Computed values

We ran DFT-PBEsol on Sc₄PdAg₃ in P4/mmm, tetragonal and found that its density of states within about 0.2 eV of the Fermi energy is 0.837 states/eV per atom, its Voigt–Reuss–Hill shear modulus is 33.87 GPa, its E_Hill is 91.22 GPa, its C11 is 130.1 GPa, its C12 is 83.68 GPa and its C13 is 85.25 GPa.
We ran PET-OMat-S+D3(BJ) (machine-learned potential) on C₆Cl₂N₂S₄ in P2₁/c, monoclinic (+1.2% biaxial strain in the (001) plane) (remark: doubtful: it relaxed to a cell whose proportions differ from the given one's by over 8%) and found that its elastic strain energy is 0.322 meV/atom and its average in-plane stress (tensile positive) is 0.249 GPa.
When Ti2NiAl3 in R-3m (on the lattice of Hf2NiAl3) is calculated with DFT-PBEsol, the C13 is 41.59 GPa, the C33 is 194.3 GPa, the C44 is 73.82 GPa, the highest spin moment of any atom is 0.182 μ_B, the Poisson's ratio νH in the Hill approximation is 0.172 and the longitudinal wave speed cL in a polycrystal is 6.904 km s⁻¹.
We ran optB86b-vdW on InGa2Al3As6 in P3m1 (remark: doubtful: the cell may not be fully relaxed) and found that its calculated lowest direct bandgap is 0.572 eV.
We ran DFT-r2SCAN on TiAg in Imma, orthorhombic and found that its crystal density is 7.489 g/cm³, its avg. NN distance rNN is 2.889 Å, its lattice parameter along the a axis is 5.875 Å, its lattice constant b is 8.066 Å and its cell length c is 5.830 Å.
We ran PET-OMat-S (machine-learned potential) on MoVSi in Pnma, orthorhombic and found that its bulk modulus is 210 GPa.
We ran DFT-r2SCAN on Al₃Cu₄ in I4/mmm, tetragonal (+0.5% uniaxial strain along [001]) and found that its lattice parameter along the a axis is 3.094 Å, its cell length c is 18.72 Å, its crystal density is 6.209 g/cm³, its avg. NN distance rNN is 2.520 Å, its minimum distance from Al to its nearest neighbors is 2.497 Å and its longest Al–neighbour distance in the first coordination sphere is 3.094 Å. When unstrained Al3Cu4 (ζ) is measured, the density is 5.6 g/cm³.
We ran DFT-HSE06 on strontium disulfide in Pnma, orthorhombic and found that its calculated lowest direct bandgap is 3.026 eV.
When PtAgF6 in R-3 is calculated with DFT (LDA), the density of states within about 0.2 eV of the Fermi energy is 0.863 states/eV per atom.
When MgCdSe₂ in R-3m, rhombohedral is calculated with PBEsol+D3(BJ), the formation energy per atom is -0.9 eV per atom.
We ran HLE17 on C₅FeO₅ in C2/c, monoclinic (at 1.5 GPa) and found that its calculated lowest direct bandgap is 3.525 eV.
We ran DFT (LDA) on TiSTe in P3m1 (+3.6% biaxial strain in the (0001) plane) and found that its calculated VBM–CBM gap is 0.0 eV.
We ran DFT-HSE06 on Zn₄MnSe₄Te in I-4, tetragonal (on the lattice of Cd4MnSe4Te) and found that its calculated VBM–CBM gap is 1.5 eV.
When calcium gallium sulfide in I4/m, tetragonal is calculated with DFT-PBEsol (remark: without LO-TO splitting), the highest optical phonon frequency at Γ is 392 1/cm.
When Lu₂In₂SeS₅ in Cm, monoclinic is calculated with rev-vdW-DF2, the atomic volume is 25 Å^3/atom.
We ran SOGGA11 on Co₆Cu in C2/m, monoclinic and found that its calculated VBM–CBM gap is 0.0 eV.